Sc2CuSi2 [P4/mbm, tetragonal] was studied in r²SCAN, where its heat of formation equals -0.71 eV/atom.
OsSbS [P21/c, monoclinic] was studied in GGA-PBEsol (remark: without LO-TO splitting), where its ω_max(Γ) equals 444 1/cm.
NbW4Mo [C2/m, monoclinic] (uniaxially strained by +1.5% along [010]) was studied in MACE-MPA-0 (machine-learned potential), where its mean atomic volume equals 16.4 A^3/atom.
YSc2In3Te4S2 [C2, monoclinic] was studied in GGA-PBEsol (remark: doubtful), where its average electronic part of the relative permittivity equals 15.06 and its mean long-wavelength refractive index equals 3.881.
Within PET-OMAD-S (machine-learned potential), SiC2N4 [Pn-3m] (at 1 GPa) is found to have a mean atomic volume of 21.0 A^3/atom.
Within rMS-RPBEl, Rb2PdAsP [P21/m] (remark: doubtful) is found to have a harmonic mean of the directional hole effective masses of 0.819 m_0.
ZnGa2STe2Se [P1] (-0.8% biaxial strain in the (100) plane) was studied in GGA-PBEsol, where its mean atomic volume equals 25.7 A^3/atom.
CdHg4Se4Te [Imm2, orthorhombic] was studied in Stillinger-Weber (force field) (remark: without LO-TO splitting), where its ω_max(Γ) equals 236 1/cm.